Computed values

AuSn$_2$Sb$_2$ (space group Aea2, orthorhombic) by PBEsol (remark: doubtful) => electronic DOS in a window of about ±0.2 eV centered on the Fermi energy 0.490 states/eV per atom
(100) YTiGe surface (space group P4/nmm, tetragonal), film thickness 10.0 Å by PBEsol => electronic DOS in a window of about ±0.2 eV centered on the Fermi energy 1.292 states/eV per atom